Simulation summary

formula & space group & system & method & remark & work function φ [eV] \\
\hline
(100)-oriented AlCo2Ti surface & Imm2, No. 44 & film 4.6 angstroms in thickness & PBEsol & - & 4.22 \\
TiAg & - & (101) film, about 14 Å thick & LDA & - & 4.45 \\
(11-20)-oriented Ga3ZnCo4 surface & R-3m, No. 166 & film 10.0 angstroms in thickness & r2SCAN & doubtful: the cells may be in different spin or electronic states, so their differences needn't come from the stated change & 4.89 \\
RhPt2Ga2 & P-3m1 & (11-20) surface, 8.2 Å film & PBEsol & - & 4.93 \\
(11-20)-oriented BiHf4AsP2 surface & P-6m2, No. 187 & film 3.7 angstroms in thickness & HSE06 & - & 4.51 \\
Hf3Mo2Pd & Cmmm & (010) surface, 13.7 Å film & r2SCAN+SOC & - & 4.51 \\
NiCoLaAs2 & - & (100)-cut slab, roughly 8 angstroms thick & r2SCAN & doubtful & 3.98 \\
Sc5Ru4Au & P4/mmm & (101) surface, 9.4 Å film & r2SCAN & - & 3.38 \\
Au2Ni & - & (001)-cut slab, roughly 13 angstroms thick & LDA & - & 5.20 \\
(100)-oriented Al5AuPtSr surface & Imm2, No. 44 & film 10.3 angstroms in thickness & PBEsol & - & 4.14 \\
(001)-oriented VB3 surface & C2/m, No. 12 & film 11.0 angstroms in thickness & BLYP & - & 4.06 \\
(110)-oriented Al5Co4Mn surface & P4/mmm, No. 123 & film 4.0 angstroms in thickness & PBEsol & - & 4.74 \\
(10-10)-oriented Zn3NiRh2 surface & P-3m1, No. 164 & film 10.8 angstroms in thickness & HSE06 & - & 4.51 \\
(010)-oriented Al5CuPtSr surface & Imm2, No. 44 & film 10.9 angstroms in thickness & r2SCAN & - & 3.94 \\
(11-20)-oriented In2NiPt3La2 surface & P3m1, No. 156 & film 4.6 angstroms in thickness & r2SCAN+rVV10 & - & 3.35 \\
(100)-oriented IrZrAs surface & Imm2, No. 44 & film 8.3 angstroms in thickness & PBEsol & - & 4.40 \\